Simulation summary

Calculations on the reaction Ru(tmm)(CO)3 → Ru(tmm)(CO)2* + CO* (Ru(tmm)(CO)3 = tricarbonyl(trimethylenemethane)ruthenium) at a full inhibitor layer of butylphosphonic acid (bound by BuPO3H2 → PC4H10O3* + ½ H2; 4.8 per nm²), less one molecule per cell, on clean (111) surface of platinum (1.67 nm² cell) with r²SCAN+rVV10 (remark: not checked against measurements; the reference layer relaxed to a lower form) yield a reaction energy (from the separated reactants to the adsorbed products) of -1.41 eV.

Calculations on the reaction [C5H7O2]* + HfCpCl3 → Cl* + [C5H7O2]Hf(C5H5)Cl2* (HfCpCl3 = trichloro(cyclopentadienyl)hafnium) at a full inhibitor layer of acetylacetone (enol) (bound by Hacac + OH* → C5H7O2* + H2O; 3.3 per nm²) on amorphous HfO2 with 6.7 OH per nm² (1.19 nm² cell) with optB88-vdW//r²SCAN+rVV10 (remark: not checked against measurements; in the adsorbed product the ligand only bridges to the surface; one patch of a glass that a learned potential made) yield a reaction energy (from the separated reactants to the adsorbed products) of -0.36 eV.

Calculations on the reaction N-H* + MoCl5 → N-MoCl4* + HCl on NH2/H-terminated Si(100)-(2×1) (one of each per dimer, all NH2 on the same side of the dimer row) (1.18 nm² cell) with rev-vdW-DF2//r²SCAN+rVV10 (remark: not checked against measurements; other bonds change too) yield a reaction energy (from the separated reactants to the separated products) of -0.53 eV.

Calculations on the reaction O-H* + HfCl4 → O-HfCl3* + HCl at a full inhibitor layer of (dimethylamino)trimethylsilane (bound by SiMe3(NMe2) + H* → SiC3H9* + C2H7N; 2.8 per nm²), less one molecule per cell, on OH-covered wurtzite CoO(0001) (5.7 bridging OH/nm²) as a model for the native oxide on Co (1.40 nm² cell) with HSE06-D3(BJ)//r²SCAN+rVV10 (remark: not checked against measurements) yield a reaction energy (from the separated reactants to the separated products) of -2.06 eV.

With r²SCAN+rVV10, we obtain for the reaction Ru(tmm)(CO)3 → C7H5O3Ru* + H* (by C-H scission, on the surface's metal atoms; Ru(tmm)(CO)3 = tricarbonyl(trimethylenemethane)ruthenium) at a full inhibitor layer of aniline (bound by aniline → C6H6N* + ½ H2; 4.0 per nm²) on Ru(0001)-(2×2)-O (0.25 ML, hcp sites) (1.76 nm² cell) (remark: not checked against measurements; includes a rearrangement of the surface; the inhibitors move aside, over an unknown barrier) a reaction energy (from the separated reactants to the adsorbed products) of 1.42 eV.

Calculations on the reaction MoO2Cl2 → MoO2Cl* + Cl* at a full inhibitor layer of (dimethylamino)trimethylsilane (bound by SiMe3(NMe2) → SiC3H9* + C2H6N*; 1.1 per nm²) on (110) face of molybdenum with a half monolayer of atomic oxygen adsorbed in threefold hollow positions (2×1 periodicity) (1.82 nm² cell) with r²SCAN+rVV10 (remark: not checked against measurements; the inhibitors move aside, over an unknown barrier) yield a reaction energy (from the separated reactants to the adsorbed products) of -2.58 eV.

With HSE06-D3(BJ)//r²SCAN+rVV10, we obtain for the reaction Ru(EtCp)2 → C14H17Ru* + H* (by C-H scission; Ru(EtCp)2 = bis(ethylcyclopentadienyl)ruthenium) at a full inhibitor layer of aniline (bound by aniline + OH* → C6H6N* + H2O; 2.7 per nm²) on amorphous MoO3 with 4.1 OH per nm² (a model of molybdenum's native oxide) (1.46 nm² cell) (remark: not checked against measurements; one patch of a glass that a learned potential made) a reaction energy (from the separated reactants to the adsorbed products) of -0.55 eV.

Calculations on the reaction AlH3(NMe3) → AlH3* + NMe3 (AlH3(NMe3) = trihydrido(trimethylamine)aluminium) on a-SiO2 with a surface OH coverage of 4.1 per nm² (1.45 nm² cell) with ωB97M-V//r²SCAN+rVV10 (remark: not checked against measurements; one patch of a glass that a learned potential made; the slab has a lower form) yield a reaction energy (from the separated reactants to the adsorbed products) of -0.33 eV, a reaction energy (from the separated reactants to the separated products) of 0.30 eV and a desorption energy of the gaseous product of 0.63 eV.

With rev-vdW-DF2//r²SCAN+rVV10, we obtain for the reaction Ru(chd)(CO)2* + H2 → RuH(chd)(CO)2* + H* (with that H on an atom that held the fragment) on TiN(111), with a full layer of O in the places of the next N, and H on one O in three, carrying the product of Ru(chd)(CO)3 → Ru(chd)(CO)2* + CO (0.93 nm² cell) (remark: not checked against measurements; other bonds change too) a reaction energy (from the separated reactants to the adsorbed products) of 0.30 eV.

With optB88-vdW//r²SCAN+rVV10, we obtain for the reaction [C6H6N]* + MoCl5 → Cl* + [C6H6N]MoCl4 at a full inhibitor layer of aniline (bound by aniline + OH* → C6H6N* + H2O; 3.8 per nm²) on native-oxide model for ruthenium consisting of a disordered RuO2 layer on Ru(0001) with 3.8 OH per square nanometre (1.57 nm² cell) (remark: not checked against measurements; its electronic state is in doubt; one patch of a glass that a learned potential made) a reaction energy (from the separated reactants to the separated products) of 0.10 eV.

With optB88-vdW//r²SCAN+rVV10, we obtain for the reaction O-H* + Ru(cymene)(chd) → O-Ru(cymene)(chd·H)* (Ru(cymene)(chd) = (1,3-cyclohexadiene)(p-cymene)ruthenium) on hydroxylated monoclinic ZrO2 (-111) surface with a bridging OH density of 4.5 nm⁻² (1.33 nm² cell) (remark: not checked against measurements) a reaction energy (from the separated reactants to the adsorbed products) of -0.46 eV.

With rev-vdW-DF2//r²SCAN+rVV10, we obtain for the reaction MoO2Br* + H2 → MoHO2* + HBr on AlN(0001), with NH2 on three in four of the top Al atoms and NH3 on the rest, carrying the product of N-H* + MoO2Br2 → N-MoO2Br* + HBr (1.00 nm² cell) (remark: not checked against measurements; the polar slab has an unscreened field; the precursor's own reaction is doubtful) a reaction energy (from the separated reactants to the separated products) of 1.44 eV.

Calculations on the reaction Si-H* + RuCp2 → Si-Ru(C5H5)* + CpH (RuCp2 = bis(cyclopentadienyl)ruthenium) on β-Si3N4(0001) with 6.0 Si-H and 6.0 NH per nm² (1.50 nm² cell) with ωB97M-V//r²SCAN+rVV10 (remark: not checked against measurements) yield a reaction energy (from the separated reactants to the adsorbed products) of 1.64 eV, a reaction energy (from the separated reactants to the separated products) of 2.04 eV and a desorption energy of the gaseous product of 0.39 eV.

Calculations on the reaction Si-H* + Hf(NEtMe)4 → Si-NEtMe* + HfH(NEtMe)3 (Hf(NEtMe)4 = tetrakis(ethylmethylamido)hafnium) on 4H-SiC(0001), with one H on each top Si atom (1.56 nm² cell) with HSE06-D3(BJ)//r²SCAN+rVV10 (remark: not checked against measurements; on the hexagonally stacked one of this polytype's two terraces) yield a reaction energy (from the separated reactants to the separated products) of 0.70 eV.

Calculations on the reaction Ru(dmbd)(CO)3 → Ru(dmbd)(CO)2* + CO (Ru(dmbd)(CO)3 = tricarbonyl(2,3-dimethylbutadiene)ruthenium) on amorphous Al2O3 with a surface F density of 7.2 nm⁻² (1.11 nm² cell) with optB88-vdW//r²SCAN+rVV10 (remark: not checked against measurements; one patch of a glass that a learned potential made; the slab has a lower form) yield a reaction energy (from the separated reactants to the adsorbed products) of 0.03 eV, a reaction energy (from the separated reactants to the separated products) of 0.26 eV and a desorption energy of the gaseous product of 0.23 eV.

With RPBE//r²SCAN+rVV10, we obtain for the reaction C7H5O2* → C7H5O* + O* at a full inhibitor layer of benzoic acid (bound by PhCOOH → C7H5O2* + ½ H2; 5.4 per nm²) on clean (111) surface of copper (1.48 nm² cell) (remark: r2SCAN+rVV10 missed its lab check on layers' densities and losses; other bonds change too; the products may lie far above their lowest places) a reaction energy (to the adsorbed products) of 2.60 eV.

With r²SCAN+rVV10, we obtain for the reaction Hf(NMe2)4 → C8H23HfN4* + H* (by C-H scission; Hf(NMe2)4 = tetrakis(dimethylamido)hafnium) at a full inhibitor layer of phenol (bound by phenol → C6H5O* + ½ H2; 2.7 per nm²), less one molecule per cell, on clean (110) surface of tungsten (1.48 nm² cell) (remark: not checked against measurements) a reaction energy (from the separated reactants to the adsorbed products) of -1.58 eV.

With r²SCAN+rVV10, we obtain for the reaction MoO2Cl2 → MoO2Cl* + Cl* at a full inhibitor layer of butanethiol (bound by BuSH + OH* → C4H9S* + H2O; 5.8 per nm²), less one molecule per cell, on hydroxylated (0001) face of hexagonal La2O3 at an areal OH density of 10.0 nm⁻² (1.20 nm² cell) (remark: not checked against measurements; in the adsorbed product the ligand only bridges to the surface; the slab has a lower form; the surface has many forms, and lower ones may exist) a reaction energy (from the separated reactants to the adsorbed products) of -0.72 eV.

Calculations on the reaction O-H* + MoO2Cl2 → O-MoO2Cl* + HCl at a full inhibitor layer of butylphosphonic acid (bound by BuPO3H2 + OH* → PC4H10O3* + H2O; 1.4 per nm²) on W native oxide, modeled as a-WO3 with 4.1 OH/nm² (1.46 nm² cell) with rev-vdW-DF2//r²SCAN+rVV10 (remark: not checked against measurements; one patch of a glass that a learned potential made) yield a reaction energy (from the separated reactants to the adsorbed products) of -0.27 eV and a reaction energy (from the separated reactants to the separated products) of 0.14 eV.

Calculations on the reaction C4H10O3P* + H2O → BuPO3H2 + OH* at a full inhibitor layer of butylphosphonic acid (bound by BuPO3H2 → PC4H10O3* + ½ H2; 5.2 per nm²) on distorted bare cubic TaN(100) surface (1.54 nm² cell) with optB88-vdW//r²SCAN+rVV10 (remark: r2SCAN+rVV10 missed its lab check on layers' densities and losses; a structure isn't fully relaxed; its electronic state is in doubt; other bonds change too; the ideal slab's distortion is peculiar to this cell; the reference surface relaxed to a lower form) yield a reaction energy (from the separated reactants to the separated products) of 2.73 eV and a desorption energy of the gaseous product of 2.66 eV.

With rev-vdW-DF2//r²SCAN+rVV10, we obtain for the reaction Hf(NMe2)4 → C8H23HfN4* + H* (by C-H scission; Hf(NMe2)4 = tetrakis(dimethylamido)hafnium) on clean (111) surface of rhodium (0.99 nm² cell) (remark: not checked against measurements; its electronic state is in doubt; r2SCAN+rVV10's magnetism here may be an artefact) a reaction energy (from the separated reactants to the adsorbed products) of -3.60 eV.

With optB88-vdW//r²SCAN+rVV10, we obtain for the reaction SiCl4 → SiCl3* + Cl* (opening one of the surface's Si-Ge bonds) on Si0.5Ge0.5(100)-(2×1), with one Cl on each dimer atom (1.22 nm² cell) (remark: not checked against measurements; one random arrangement of the alloy) a reaction energy (from the separated reactants to the adsorbed products) of 1.10 eV.

Calculations on the reaction HfCp2Cl2 → C10H9Cl2Hf* + H* (by C-H scission; HfCp2Cl2 = dichlorobis(cyclopentadienyl)hafnium) on clean (0001) surface of cobalt (0.84 nm² cell) with RPBE//r²SCAN+rVV10 (remark: not checked against measurements) yield a reaction energy (from the separated reactants to the adsorbed products, with the surface annealed) of 0.98 eV.